| formula | symmetry | system | method | result |
|---|---|---|---|---|
| orthorhombic intermetallic Ru3NiAl4 | Cmmm | +1.6% [001] uniaxial strain | r2SCAN meta-GGA | maximum distance from Ni to its first-shell neighbors 3.049 Å; average lateral strain -0.445 % |
| tetragonal intermetallic CoPd2Zn | P4mm | -0.75% isotropic strain within the (001) plane | DFT-LDA | orbital moment m_orb of the most strongly magnetic element 0.087 μB; strain energy 0.535 meV per atom; average in-plane stress (tensile positive) -1.039 GPa |